First-principles data

Calculations on a complex of nitrogen in an interstitial position and a niobium-site vacancy (N_i–V_Nb) in niobium trialuminide (Al3Nb) [I4/mmm] (D022 structure) with r2SCAN (remark: not checked against measurements) yield a formation energy relative to that of N's most stable site (extreme Al-rich limit, where a native defect costs no energy) of 0.00 eV, a formation energy relative to that of N's most stable site (extreme Nb-rich limit, where a native defect costs no energy) of 1.97 eV and a formation energy relative to that of N's most stable site (chemical potentials midway between their two extremes) of 0.33 eV.
Calculations on a complex of nitrogen in an interstitial position and a hafnium-site vacancy (N_i–V_Hf) in hafnium monosilicide (HfSi) [Pnma] with RPBE (remark: not checked against measurements) yield a formation energy relative to that of N's most stable site (extreme Hf-rich limit, where a native defect costs no energy) of 5.57 eV, a formation energy relative to that of N's most stable site (extreme Si-rich limit, where a native defect costs no energy) of 0.00 eV and a formation energy relative to that of N's most stable site (chemical potentials midway between their two extremes) of 2.19 eV.